Simulation summary

Formula; Space group; System; Functional; Remark; Result
InGaAlN3; P3m1; -1.2% uniaxial strain along [0001]; MACE-MPA-0 (machine-learned potential); -; "energy relative to the unstrained cell 1.902 meV/atom; uniaxial stress, positive in tension -4.043 GPa"
gallium telluride (GaTe); -; freestanding sheet; revTPSS; -; ionization energy 5.4 eV
HfZrS2Se2; Pm; +2.4% uniaxial strain along [010], other dimensions held; PBE+D3(BJ); -; lowest optical phonon at the zone centre (negative if imaginary) 63.49 cm⁻¹
Te3O4; Pmmm; at 4 GPa; PBE+D3(BJ); -; "longest distance from Te to its first shell of neighbours 2.650 Å; change in volume -7.507 %"
Bi2CrFeO6; R3; -; GGA-PBEsol; not the ground state; largest spin moment on one atom 3.780 μB
HfPt2Te6; C2/m; -; PBE+D3(BJ); -; "density 9.311 g/cm³; mean distance to the nearest neighbour 2.735 Å; lattice constant a 20.13 Å; lattice constant b 4.010 Å; lattice constant c 5.898 Å; β of the conventional cell 91.32 °"
WRu2Co; P4/mmm; -; GGA-PBE; without LO-TO splitting; top optical phonon 207 cm-1
pre-perovskite PbTiO3; I4/m; -; GGA-PBE; -; mean electron mass 1.11 m_e